DFT results

| compound | space group | method | volume [Å³ per atom] |
|---|---|---|---|
| Mo3Nb3Ge2Si | P-62m | r2SCAN+SOC | 15.7 |